DFT results

According to SevenNet-0 (machine-learned potential), Co₆PtNi [No. 123] has an average volume per atom of 11.5 Å³ per atom.
According to GGA-PBE, ordered Mn₃P₀.₅As₁.₅ [No. 36] has a length of lattice vector a of 3.355 Å, a b of 12.94 Å and a c of 12.73 Å.
According to r²SCAN+rVV10, Bi5SbTe6 [P3m1] (remark: doubtful: it includes the strain energy of another functional's geometry) has an E_f of -0.19 eV per atom.
At the GGA-PBEsol level, β-HgS (same cell size and shape as CdS) shows a polycrystalline P-wave velocity of 3.386 km s⁻¹, a polycrystalline transverse sound velocity of 1.282 km s⁻¹ and a θ_D^el of 148.8 K. Experimentally, unstrained HgS (cinnabar, P3121) has a longitudinal speed of sound of 2.4 km/s and a transverse speed of sound of 1.27 km/s. Experimentally, unstrained HgS (phase not stated) has a Debye temperature of 152 K (calorimetric, extrapolated to 0 K).